Calculated properties

We ran HSE06 on a thin (100)-oriented layer of NbPt3 (thickness ≈ 9 Å) and found that its vacuum work function is 5.0 eV.

We ran vdW-DF3-opt2 on a (1 1 0)-oriented Zr3Se4 surface (C2/m) (t_film = 10.4 Å) and found that its vacuum work function is 4.4 eV.

We ran r2SCAN on the (0001) surface of Co2GaGe2 (P-3m1) (18.9 Å film) and found that its vacuum work function is 4.8 eV.

When the (11-20) surface of PdAg (P-6m2) (7.0 Å film) is calculated with r2SCAN, the vacuum work function is 4.3 eV.

When a (1 0 0)-oriented SrCa2Zn2 surface (Cmmm) (t_film = 6.6 Å) is calculated with PBEsol, the vacuum work function is 2.8 eV.

When the (010) surface of Y2Rh2Zn (Immm) (11.6 Å film) is calculated with optB88-vdW, the vacuum work function is 3.2 eV.

When a thin (010)-oriented layer of Hf2CuGe (roughly 8 angstroms thick, using the ordered phase's crystallographic axes, outermost copper atoms replaced by zinc) is calculated with PBEsol, the vacuum work function is 4.2 eV.

When the (110) surface of ThNiSi (I41md) (10.0 Å film) is calculated with LDA, the vacuum work function is 3.8 eV.

We ran HSE06 on a (10-10)-oriented LaAg2Zn surface (R-3m) (t_film = 7.9 Å) (remark: doubtful: the cells may differ in a second way, such as a distortion that only some of them made, so their differences needn't come from the stated change) and found that its vacuum work function is 3.2 eV.

When a (1 1 0)-oriented LaPtAs surface (I41md) (t_film = 4.5 Å) is calculated with TM, the vacuum work function is 3.4 eV.

When a (0 0 1)-oriented PtNi2B surface (Cmcm) (t_film = 10.5 Å) is calculated with PBEsol, the vacuum work function is 4.4 eV.

When a (11-20)-oriented ordered Ba0.5Ca0.5F surface (R-3m) (t_film = 10.9 Å) is calculated with HSEsol, the vacuum work function is 2.2 eV.

When a thin (001)-oriented layer of YbPdZn (thickness ≈ 8 Å) is calculated with r2SCAN, the vacuum work function is 2.7 eV.

We ran PBEsol on a (1 1 0)-oriented BaCd surface (Pm-3m) (t_film = 8.8 Å) and found that its vacuum work function is 2.6 eV.

We ran PBEsol on a (0 0 1)-oriented Ni5Cu4 surface (I4/mmm) (t_film = 5.2 Å) and found that its vacuum work function is 5.0 eV.

When a (1 1 0)-oriented CoNiAs surface (F-43m) (t_film = 9.5 Å) is calculated with HSE03, the vacuum work function is 4.8 eV.

We ran r2SCAN on a (10-11)-oriented Co2Cu2Al surface (R-3m) (t_film = 8.8 Å) (remark: doubtful) and found that its vacuum work function is 4.2 eV.

We ran r2SCAN on a (1 0 0)-oriented YFeCrSi2 surface (I-4m2) (t_film = 7.7 Å) (remark: doubtful) and found that its vacuum work function is 4.1 eV.

When the (001) surface of Ag4Al7 (C2/m) (6.6 Å film) is calculated with HSE06, the vacuum work function is 4.1 eV.

We ran TM on a thin (11-20)-oriented layer of MgScIr2Ga2 (thickness ≈ 9 Å) and found that its vacuum work function is 4.4 eV.

We ran HISS on a (1 0 0)-oriented Sc2In3 surface (P4/m) (t_film = 10.6 Å) and found that its vacuum work function is 3.9 eV.

When the (100) surface of Mg2YAu2 (I4/mmm) (8.1 Å film) is calculated with r2SCAN, the vacuum work function is 3.7 eV.

We ran r2SCAN on a (1 0 0)-oriented WTaAs3 surface (C2/m) (t_film = 5.5 Å) and found that its vacuum work function is 5.0 eV.

When a (1 1 0)-oriented Nb2VMo surface (F-43m) (t_film = 6.7 Å) is calculated with HSEsol, the vacuum work function is 4.8 eV.

When a (0001)-oriented Na3Bi surface (P-3c1) (t_film = 14.4 Å) is calculated with PBEsol, the vacuum work function is 2.8 eV.

When a (1 1 1)-oriented Sc2Ir6B surface (Fm-3m) (t_film = 18.4 Å) is calculated with r2SCAN, the vacuum work function is 5.2 eV.

When a freestanding sheet of VSn2S6 (R-3) (thickness of 2 layers) is calculated with BEEF-vdW, the vacuum work function is 6.4 eV.

When a (1 0 0)-oriented Rh2Pt surface (I4/mmm) (t_film = 5.4 Å) is calculated with r²SCAN+SOC, the vacuum work function is 4.9 eV.

When a (0 0 1)-oriented Mg5Pt2 surface (C2/c) (t_film = 3.7 Å) is calculated with HISS, the vacuum work function is 2.8 eV.

We ran AM05 on the (110) surface of Mg4ZrAg5 (P4/mmm) (8.9 Å film) and found that its vacuum work function is 3.5 eV.

When a (11-20)-oriented CoPdSi4 surface (R-3m) (t_film = 7.7 Å) is calculated with PBEsol, the vacuum work function is 5.0 eV.

When the (110) surface of Fe2Pd3Au (P4/mmm) (3.9 Å film) is calculated with HSE06, the vacuum work function is 4.8 eV.